Simulation summary

[PBEsol on HSE06 geometries] quartz (SiO2) (space group P3221), F_{O}-Vac_{Si} complex, charge -2, spin 1/2, about C1 symmetry, nucleus: O with 1 Si at 1.60 Å, with the most spin (remark: HSE06, which gave the structure, may spread the hole too far): ¹⁷O Fermi contact term = -53.5 MHz, anisotropic part b of the ¹⁷O hyperfine interaction (A∥ = a_iso + 2b) = -84.6 MHz, quadrupolar coupling constant χ of oxygen-17 = -8.44 MHz, local spin population from Voronoi analysis = 0.565 electrons